According to RPBE//r²SCAN+rVV10, the reaction OH(surface) + 1/2 F2(g) → F(surface) + 1/2 O2(g) + 1/2 H2(g) on α-cristobalite SiO2(101) featuring 4.9 non-geminal silanols per nm², after F-for-OH exchange of 4.9 per nm² (cell area 1.63 nm²) (remark: not checked against measurements) has a mean ΔE_rxn from zero up to this coverage of -0.73 eV.

According to r²SCAN+rVV10, Mo(NMe2)4 adsorbed on TiN(111), with a full layer of O in the places of the next N (non-dissociative adsorption, θ = 1.08 nm⁻²) (remark: not checked against measurements; an idealized termination; a bond of the surface opens) has an E_slab+ads − E_slab − E_ads,free of -1.68 eV.

At the scalar-relativistic r²SCAN level, the Ne–Ru pair (neutral atoms, isolated) (lowest-energy electronic solution found) shows a highest occupied molecular orbital energy at a separation of 0.2 Å of -4.70 eV, a highest occupied molecular orbital energy at a separation of 0.25 Å of -3.83 eV, a highest occupied molecular orbital energy at a separation of 0.3 Å of -3.97 eV, a highest occupied molecular orbital energy at a separation of 0.35 Å of -4.31 eV, a highest occupied molecular orbital energy at a separation of 0.4 Å of -4.54 eV and a highest occupied molecular orbital energy at a separation of 0.45 Å of -4.18 eV.

At the r²SCAN+rVV10 level, a surface Cu atom (bonded to 9 Cu, and to Cl of the adsorbate; 0.1 Å above the adsorbate-free surface's top heavy atom; one of 4 alike) beside reacted SiCl4 (split into Cl3Si (on Cu) and Cl (on Cu)) on clean (111) surface of copper (coverage 1.14 × 10¹⁴ cm⁻²) (remark: other products may be lower) shows a shortest Cu-Cu bond distance of 2.49 angstrom, a largest bonded Cu–Cu distance of 2.55 angstrom and a bond length between surface Cu and adsorbate Cl of 2.63 angstrom.

At the PBEsol level, the band of the bend of SiH bonded to three Si (2 modes per cell) at the reacting site before the step Si-H* + Hf(NEtMe)4 → Si-NEtMe* + HfH(NEtMe)3 on Si(100)-(2×1), with one H on each dimer atom (1.2 nm² cell) (remark: not checked against measurements) shows an IR intensity per cell with the field normal to the surface of 0.2 km/mol.

According to transition-state theory on r²SCAN+rVV10, dicarbonyl(cyclopentadienyl)(ethyl)ruthenium adsorbed on a full inhibitor layer of acetylacetone (enol) (bound by Hacac → C5H7O2* + ½ H2; 2.5 per nm²) on bare Ru(0001) (1.57 nm² cell, gas at 10 Pa) (remark: not checked against measurements; with estimated vibrations) has a log10 of the equilibrium site occupancy (fraction of sites) by the intact molecule at 250 °C, neglecting reactions of -7.0.

At the ωB97M-V/C-PCM//B3LYP-D4 with no outer waters and a literature proton hydration energy level, the aqueous equilibrium [GaF(H2O)5]²⁺ ⇌ [GaF(OH)(H2O)4]⁺ + H⁺ (remark: the same calculation in ωB97M-V/SMD missed its lab check) shows a −log Ka at 25 °C of -8.5.

At the RPBE-D3//r²SCAN+rVV10 level, SiCl2 adsorbed on fluorinated α-Al2O3(0001), with 15.3 bridging F per nm² (coverage 0.73 per nm², intact) (remark: not checked against measurements) shows an E_slab+ads − E_slab − E_ads,free of -0.31 eV.